Computed values

Mg2HgZnSeTe3 [Amm2] by HSE06 => theoretical band gap 1.50 eV
C4H8N2O2Se [P-1] by rVV10 => volume 9.6 Å³/atom
Ga4AlP5 [I-4m2] by GFN1-xTB (tight binding) => shear modulus (Hill average) 38.73 GPa, Young's modulus (Hill average) 97.83 GPa, elastic constant C11 127.6 GPa, elastic constant C12 28.30 GPa, elastic constant C13 50.89 GPa, elastic constant C33 103.5 GPa
HfTiMoPd [P4mm] by PBEsol+DMFT => largest lasting moment of a d shell in the paramagnet 0.085 μB, largest instantaneous moment of a d shell 1.733 μB, mass enhancement of the quasiparticles 1.109
rocksalt ZnO [Fm-3m], uniaxial strain ε = -1% along [111] by mBJ => electron effective mass 0.30 m_e [lab value: unstrained ZnO (phase not stated): electron mass 0.24 m_e (single crystal, bare mass, magnetic field perpendicular to c, cyclotron resonance)]
W3MoO12 [I4mm], at p = 6 GPa by r²SCAN (remark: doubtful) => hole mass (harmonic mean over directions) 1.592 m_e
Ba2BiAsO2Te3 [Cm] by r²SCAN => formation energy -1.52 eV/atom
Hf2TiSe6 [C2/m], -1% uniaxial strain along [010] by r2SCAN+D3(BJ) => volume 23.9 Å³/atom
CdGeCl6 [R-3] by SevenNet-0+D3(BJ) (machine-learned potential) => volume 23.4 Å³/atom
NaCa4Ta3O12 [Im-3m] by MACE-MPA-0 (machine-learned potential) => shear modulus (Hill average) 52.12 GPa, Young's modulus (Hill average) 138.6 GPa, elastic constant C11 272.8 GPa, elastic constant C12 66.71 GPa, elastic constant C44 31.79 GPa, Poisson's ratio (Hill average) 0.329
BaLaTi2N5 [P4/mmm], on the lattice of BaLaTi2O5 by vdW-DF3-opt2 => density of states within about 0.2 eV of the Fermi level 0.622 states/eV per atom
AuInS2 [P4_2/m], (001) in-plane biaxial strain of +0.5% by HSE06 => volume 34.8 Å³/atom
L12 Pt3Sn [Pm-3m] by SCAN => theoretical band gap 0.00 eV
Cu2HgSnSTe3 [Cm] by PET-OMAD-S (machine-learned potential) => bulk modulus 52 GPa
TcCuF6 [R-3], (0001) in-plane biaxial strain of +1.5% by r²SCAN => strain normal to the (0001) plane -1.142 %
C28H20N2O2S2 [P21/c], at 0.5 GPa by HSE06+D3(BJ) => theoretical band gap 1.75 eV
KTlO [C2/m], uniaxial strain ε = -3.6% along [010] by WC => hole mass (harmonic mean over directions) 1.457 m_e, energy relative to the unstrained cell 5.082 meV/atom, uniaxial stress, positive in tension -2.003 GPa
TaAu [Cmme] by r²SCAN => formation energy -0.11 eV/atom
MoNiAg2Al6 [Amm2], at p = 9 GPa by r²SCAN => lattice constant a 4.378 Å, lattice constant b 4.352 Å, lattice constant c 14.70 Å, density 6.311 g/cm³, mean distance to the nearest neighbour 2.549 Å, shortest distance from Ni to its first shell of neighbours 2.428 Å
AlBNP [C2/m] by r2SCAN+rVV10 => formation energy -0.76 eV/atom
Re2MoTe6 [C2/m] by r2SCAN+rVV10 => density of states within about 0.2 eV of the Fermi level 0.608 states/eV per atom
Ti4FeC2N3 [R3m] by PET-OMat-S (machine-learned potential) => elastic constant C44 173.1 GPa, Poisson's ratio (Hill average) 0.237, longitudinal speed of sound in a polycrystal 9.499 km/s, transverse speed of sound in a polycrystal 5.578 km/s, elastic Debye temperature 871.9 K
Ag4Cd2SnGeS8 [Pm], at p = 3 GPa by SCAN => theoretical smallest direct gap 0.900 eV
VRu3 [P6_3/mmc], [0001], [11-20] shear strain component = +5.4% by r²SCAN => density of states within about 0.2 eV of the Fermi level 1.247 states/eV per atom, energy relative to the unstrained cell 12.12 meV/atom, shear stress 5.198 GPa
MgCu2F12 [P-4m2], at p = 0.5 GPa by r2SCAN+D3(BJ) (remark: doubtful) => electron effective mass 0.82 m_e
TaWCo3Al3 [Pmm2] by PBEsol => formation energy -0.14 eV/atom
BaPdS2 [Cmcm], (001) in-plane biaxial strain of -3% by optB88-vdW (remark: doubtful) => electron effective mass 0.54 m_e
IrSnTe4 [P2/m], P2/m-ordered, unlike-pair fraction 67% by PBEsol => density of states within about 0.4 eV of the Fermi level 0.357 states/eV per atom, energy relative to the C2/m order -21.47 meV/atom
BeZn5Se2Te4 [P3m1] by PET-MAD-S 1.6 (machine-learned potential) (remark: without LO-TO splitting) => highest zone-center phonon 461 cm-1
RuIrNi2Al4 [Pmm2], +2.25% biaxial strain in the (001) plane by PBEsol => volume 12.9 Å³/atom
Ti3Ta2NbGe4 [Amm2], (001) in-plane biaxial strain of +2% by SOGGA => density of states within about 0.2 eV of the Fermi level 0.376 states/eV per atom
Al5B2P5As2 [Imm2] by r²SCAN => theoretical smallest direct gap 0.827 eV